Computed values

Formula; Case; Functional; Remark; net Ru atom uptake per ALD cycle at 400 °C [atoms/nm²]
thermal ALD of Ru on Ru(0001) from [RuCl2(CO)3]2, then CH3CH2OH; doses: 10 Pa for 2 s then 100 Pa for 10 s, with 5 s purges; a mean-field microkinetic model on r2SCAN+rVV10//rev-vdW-DF2 (worse than guessing on published processes); "this model missed its lab check; the model has no sink for the precursor's carbon, so any that stays limits growth; unlimited, CVD-like growth from an endless supply of gas; the outcome rests on a by-product's vapour pressure, which is very unsure"; 1.4